Computed values

Sr2RuAlO6 (Fm-3m) | LDA (VWN) (remark: not the ground state) | total magnetic moment per atom 0.15 Bohr magnetons per atom
MnNiSe2 (P-4m2, #115) | SCAN+rVV10 (remark: doubtful: it relaxed to a cell whose proportions differ from the given one's by over 8%) | total magnetic moment per atom 0.75 Bohr magnetons per atom
Nb5Fe (P4/mmm, #123) | PBEsol | total magnetic moment per atom 0.07 Bohr magnetons per atom
Fe2Zn3 (P-3m1) | LDA (VWN) | total magnetic moment per atom 0.79 Bohr magnetons per atom
Co2PtNi (I4/mmm, #139), (100) plane strained biaxially by -1% | HISS | total magnetic moment per atom 1.44 Bohr magnetons per atom
AgMnO2 (C2/m, #12), +2% (100) biaxial strain, out-of-plane dimension fixed | TPSS (remark: not the ground state) | total magnetic moment per atom 1.00 Bohr magnetons per atom
FeNiP (P-62m, #189) | AM05+SOC | total magnetic moment per atom 0.42 Bohr magnetons per atom
Fe5Ir (C2/m) | rVV10 | total magnetic moment per atom 2.04 Bohr magnetons per atom
Cr2InB (P63/mmc, #194) | HSE06 | total magnetic moment per atom 1.20 Bohr magnetons per atom
V3S5Se (P3m1) | r2SCAN+D3(BJ) | total magnetic moment per atom 0.32 Bohr magnetons per atom
Fe5SiAs (P4/mmm, #123) | PBEsol | total magnetic moment per atom 1.27 Bohr magnetons per atom
NiRe2O8 (P-3m1, #164), +3% (0001) biaxial strain, out-of-plane dimension fixed | SCAN+rVV10 | total magnetic moment per atom 0.18 Bohr magnetons per atom